Crystal, Symmetry, Method, Result
TlPdF3, Pm-3m, HSE06, computed band gap 3.5 eV
BPS3, P2_12_12_1, r2SCAN+rVV10, volumetric mass density 2.00 g/cc; cohesive energy (E_coh) 4.14 eV per atom
LaSbF6, Cm, PBE0, computed direct gap Eg^dir 6.97 eV; volumetric mass density 5.39 g/cc
Cs3Ni4O8Rb, Cm, r2SCAN, volumetric mass density 4.78 g/cc; energy above the convex hull of competing phases 78 meV atom⁻¹; cohesive energy (E_coh) 4.01 eV per atom
CdIn2Te4, I-42m, HSEsol, magnetic moment per atom 0.0 Bohr magnetons per atom
SCl4, P3m1, rev-vdW-DF2, magnetic moment per atom 0.0 Bohr magnetons per atom
KO2Tl, R-3m, r2SCAN, ΔHf -1.2 eV per atom
Be4CoNb, Cmmm, r2SCAN, magnetic moment per atom 0.0 Bohr magnetons per atom
B2Mg2Ru, P4/mbm, r2SCAN, ΔHf 0.0 eV per atom
Gd6C2O5, R-3m, r2SCAN, ΔHf -2.5 eV per atom
AlCs2F5, P4/mmm, r2SCAN, volumetric mass density 3.86 g/cc; energy above the convex hull of competing phases -5 meV atom⁻¹; cohesive energy (E_coh) 4.68 eV per atom
Cs3NiO4, P21/m, r2SCAN+rVV10, maximum magnetic moment on an individual atom 2.10 μB; net magnetization 0.00 T; energy of the lowest non-ferromagnetic order relative to the ferromagnetic state -6.5 meV per magnetic atom